DFT results

Formula; Case; Method; Remark; Average length of the stretching bonds [Å]
α-cristobalite SiO2(101) with 4.9 single silanols per nm²; band of the O-H stretch of OH bonded to Hf and Si (one mode per cell) at the reacting site after the step Hf-O-H* + ZnEt2 → Hf-O-ZnEt* + C2H6 (earlier: HfCl4 binds at O-H and loses Cl as HCl, then H2O replaces the grafted group's Cl with OH, releasing HCl (three times)), 1.6 nm² cell; DFT (PBEsol); "another conformer than in r2SCAN+rVV10; the product may have lower forms"; 0.985